Simulation summary

formula, system, functional, remark, result
"hydroxylated hexagonal La2O3(0001), with 10.0 OH per nm²", "reaction O-H* + Si2Cl6 → O-Si(SiCl3)Cl2* + HCl (first ligand exchange; SiCl3 = trichlorosilyl), 1.20 nm² cell", RPBE//r2SCAN+rVV10, not checked against measurements, "energy of adsorption before reaction, with negative values for bound states -0.84 eV; reaction energy after desorption of the gaseous product, relative to the separated reactants -0.41 eV; energy of reaction from isolated reactants to isolated products, at the best site identified -0.55 eV"
otherwise clean InN(10-10), "reaction GaCl3(g) + NH2* → NH(GaCl2)* + HCl(g) (exchange with a surface group; the two bonds swap partners) at a surface In atom, a neighbouring N bears H, 1.61 nm² cell", RPBE//r2SCAN+rVV10, not checked against measurements; the surface rearranged as it relaxed, "energy of adsorption before reaction, with negative values for bound states -2.02 eV; reaction energy after desorption of the gaseous product, relative to the separated reactants 0.94 eV"
otherwise H-terminated 4H-SiC(0001) with bilayer steps, "reaction H(g) + SiH2Cl* → SiH2* + HCl(g) (abstraction by a radical) at a surface C atom at a step's edge, neighbouring C site occupied by H, cell area 2.62 nm²", r2SCAN+rVV10, not checked against measurements, "energy of adsorption before reaction, with negative values for bound states -0.20 eV; reaction energy after desorption of the gaseous product, relative to the separated reactants -0.03 eV; ΔE_rxn from the separated reactants to the adsorbed products, prior to desorption -0.10 eV; desorption energy of the gaseous product 0.08 eV"
"OH-terminated SiO2(101) (α-cristobalite, single silanols, 4.9 OH nm⁻²)", "etch step (*O)3Si(CH3) + Cl(g) → (*O)3Si(CH2•) + HCl(g) (Cl• taking H), in-plane cell area of 1.63 nm²", RPBE//r2SCAN+rVV10, not checked against measurements; without the halogen atom's spin-orbit coupling, energy change on adsorption of the intact reactant (negative if bound) -0.17 eV; relative energy of the separated products (separated reactants = 0) -0.03 eV
unpassivated clean AlN(10-10) surface, "reaction Al(CH3)3(g) → Al(CH3)2* + CH3* (dissociative adsorption; Al(CH3)2 goes to the N atom and CH3 to the Al atom) at two top atoms that face each other across a trough (bare Al and bare N), surface supercell of 1.23 nm²", HSE06-D3(BJ)//r2SCAN+rVV10, not checked against measurements, "energy of adsorption before reaction, with negative values for bound states -3.25 eV; energy change on going from the separated reactants to the product -3.62 eV"
hydroxylated rutile SnO2(110) with 4.7 terminal and 4.7 bridging OH groups per nm², "reaction O-H* + SnCl2 → O-SnCl* + HCl (first ligand exchange), surface supercell of 1.29 nm²", HSE06-D3(BJ)//r2SCAN+rVV10, not checked against measurements; other bonds change too; sensitive to the slab's thickness, "energy of adsorption before reaction, with negative values for bound states -1.50 eV"
H-covered Si(100)-(2×1) at 1 ML (one H per dimer atom), "reaction Si-H* + SbCl3 → Si-SbCl2* + HCl (ligand exchange on a hydrogen-ended surface), surface supercell of 1.18 nm²", ωB97M-V//r2SCAN+rVV10 with a CCSD(T) cluster correction, not checked against measurements, "energy of adsorption before reaction, with negative values for bound states -0.49 eV; reaction energy after desorption of the gaseous product, relative to the separated reactants -0.10 eV; ΔE_rxn from the separated reactants to the adsorbed products, prior to desorption -0.12 eV; desorption energy of the gaseous product 0.02 eV"
β-Si3N4(0001) with 6.0 NH2 and 6.0 NH per nm², "reaction N-H* + TaCl5 → N-TaCl4* + HCl (first ligand exchange), 1.50 nm² cell", RPBE//r2SCAN+rVV10, not checked against measurements, "energy of adsorption before reaction, with negative values for bound states -0.06 eV"
unpassivated clean InAs(110) surface, "reaction Ga(C2H5)3(g) → Ga(C2H5)2* + C2H5* (dissociative adsorption; Ga(C2H5)2 goes to the As atom and C2H5 to the In atom) at two bonded surface atoms (bare In and bare As), surface supercell of 1.57 nm²", r2SCAN+rVV10, not checked against measurements, "energy of adsorption before reaction, with negative values for bound states -1.36 eV; energy change on going from the separated reactants to the product -1.38 eV"
hydroxylated α-Al2O3(0001) with 15.3 bridging OH per nm², "reaction O-TaCl4* + H2O → O-TaCl3(OH)* + HCl (co-reactant's ligand exchange; following O-H* + TaCl5 → O-TaCl4* + HCl; the grafted Ta is bonded to one O and two OH of the surface), simulation cell of area 1.37 nm²", r2SCAN+rVV10, not checked against measurements, energy change on reactant adsorption (adsorbed minus separated) -0.77 eV; ΔE from infinitely separated reactants to infinitely separated products 0.11 eV; energy of reaction ΔE_r at the most favourable site studied (reactants and products both separated) 0.01 eV
"InSb (110) surface, otherwise clean", "reaction H2(g) + CH3* → H* + CH4(g) (exchange with a surface group; the molecule's H atom bonds to the surface group's C atom, and the rest of the molecule stays on the surface) at a surface In atom, neighbouring Sb site occupied by H, cell area 1.80 nm²", HSE06-D3(BJ)//r2SCAN+rVV10, not checked against measurements, "energy of adsorption before reaction, with negative values for bound states -0.11 eV; reaction energy after desorption of the gaseous product, relative to the separated reactants -0.12 eV; ΔE_rxn from the separated reactants to the adsorbed products, prior to desorption -0.38 eV; desorption energy of the gaseous product 0.25 eV"
"GaAs (001) (clean, c(4x4) beta reconstruction)", "reaction SbH3(g) → SbH2* + H* (dissociative adsorption) at the two atoms of one dimer (bare As and bare As), site: central dimer of a block, cell area: 1.28 nm²", HSE06-D3(BJ)//r2SCAN+rVV10, not checked against measurements, "energy of adsorption before reaction, with negative values for bound states -0.53 eV"
hydrogen-terminated germanium (110) with one Ge-H bond per top-layer atom, "etch step (*Ge)(*GeH)2Ge• + NF3(g) → (*Ge)(*GeH)2GeF + NF2(g) (the dangling bond taking F from NF3), in-plane cell area of 1.36 nm²", rev-vdW-DF2//r2SCAN+rVV10, not checked against measurements, energy change on adsorption of the intact reactant (negative if bound) -0.13 eV; relative energy of the separated products (separated reactants = 0) -2.08 eV; ΔE (separated reactants → adsorbed products) -2.20 eV; desorption energy of the gas-phase product 0.12 eV
"GaSb (110) surface, otherwise clean", "reaction PH3(g) + Cl* → PH2* + HCl(g) (exchange with a surface group; the molecule's H atom bonds to the surface group's Cl atom, and the rest of the molecule stays on the surface) at a surface Ga atom, neighbouring Sb site occupied by H, cell area 1.58 nm²", r2SCAN+rVV10, not checked against measurements, "energy of adsorption before reaction, with negative values for bound states -0.98 eV; reaction energy after desorption of the gaseous product, relative to the separated reactants 0.74 eV; ΔE_rxn from the separated reactants to the adsorbed products, prior to desorption 0.18 eV; desorption energy of the gaseous product 0.56 eV"
fluorine-passivated wurtzite ZnO(10-10) with 11.9 fluorine atoms per nm², "ligand transfer F* + ZrCl4 → Cl* + ZrFCl3, which hands Cl to a top Zn atom (originally bonded to 4 F and 1 O), cell area 1.34 nm²", HSE06-D3(BJ)//r2SCAN+rVV10, "not checked against measurements; other bonds change too; the surface is metastable, as it has a lower form", energy of adsorption before the reaction step (negative if bound) -2.21 eV
"H/Ge(001)-(2×1), H-covered everywhere but the reaction site", "reaction SiH2Cl2(g) → SiHCl2* + H* (dissociative adsorption; SiHCl2 goes to the Sn atom and H to the Ge atom) at the two atoms of one dimer (bare Ge and bare Sn), surface supercell of 2.56 nm²", rev-vdW-DF2//r2SCAN+rVV10, not checked against measurements, "energy of adsorption before reaction, with negative values for bound states -0.41 eV; product energy referenced to the separated reactants, at the energetically preferred site found -1.11 eV"
bare TiN(100), "reaction NH3 → NH2* + H* (dissociative adsorption), 1.16 nm² cell", r2SCAN+rVV10, not checked against measurements; its electronic state is in doubt, "energy of adsorption before reaction, with negative values for bound states -0.93 eV; energy change on going from the separated reactants to the product 0.03 eV; product energy referenced to the separated reactants, at the energetically preferred site found -0.39 eV"
"MgO (100) surface, no adsorbates", "ligand transfer O* + PF5 → O-PF4* + F*, which hands F to a top Mg atom (originally bonded to 5 O), cell area 1.41 nm²", rev-vdW-DF2//r2SCAN+rVV10, not checked against measurements, energy of adsorption before the reaction step (negative if bound) -2.48 eV
monoclinic HfO2(-111) ALD starting surface with 2.3 terminal hydroxyls and 2.3 bridging hydroxyls (OH) per nm², "reaction Ru(dmbd)(CO)3 → Ru(dmbd)(CO)2* + CO (neutral ligand's displacement; dmbd = 2,3-dimethylbutadiene), surface supercell of 1.31 nm²", RPBE//r2SCAN+rVV10, not checked against measurements, "energy of adsorption before reaction, with negative values for bound states 0.55 eV; reaction energy after desorption of the gaseous product, relative to the separated reactants 1.57 eV; energy of reaction from isolated reactants to isolated products, at the best site identified 1.54 eV; ΔE_rxn from the separated reactants to the adsorbed products, prior to desorption 1.74 eV; desorption energy of the gaseous product -0.16 eV"
bare Ag(111) surface, "etch step CCl4(g) → CCl3 (on 1 Ag) + Cl (on 3 Ag) (CCl4 breaking its C-Cl bond), cell area 1.15 nm²", RPBE//r2SCAN+rVV10, not checked against measurements, energy of adsorption before the reaction step (negative if bound) 0.41 eV; energy change from the separated reactants to the product -0.07 eV
bare (110)-oriented InP substrate, "etch step HCl(g) → Cl (on 1 In) + H (on 1 P) (HCl splitting its H-Cl bond, starting over In and P), in-plane cell area of 1.47 nm²", HSE06-D3(BJ)//r2SCAN+rVV10, not checked against measurements, "energy change on adsorption of the intact reactant (negative if bound) -0.38 eV; E_rxn (product minus isolated reactants) -1.38 eV; ΔE_min of the same dissociation, separated reactants → lowest product found, any bonding -1.55 eV"
"GaN(10-10) terminated by Ga–NH2 and N–H groups (one per surface Ga and N, respectively)", "reaction N-H* + Ti(NMe2)4 → N-Ti(NMe2)3* + HNMe2 (first ligand exchange), simulation cell of area 0.99 nm²", HSE06-D3(BJ)//r2SCAN+rVV10, not checked against measurements, "energy change on reactant adsorption (adsorbed minus separated) -0.90 eV; ΔE from infinitely separated reactants to infinitely separated products -0.67 eV; energy of the adsorbed products relative to the separated reactants, prior to desorption -0.37 eV"